First-principles data

W2ZnO4 (space group Fd-3m), -2.25% (111) biaxial strain | DFT-r2SCAN | length of lattice vector a 8.520 Å | mass density 10.71 g/cm3 | avg. NN distance rNN 1.936 Å | shortest W–X distance (X in the first shell) 2.109 Å | first-shell W bond distance (max.) 2.123 Å | (111) out-of-plane strain 4.242 %
Mg3N2 (space group P6_3/mmc), -0.75% (0001) biaxial strain | DFT-PBEsol | atomic volume 12.4 Å^3/atom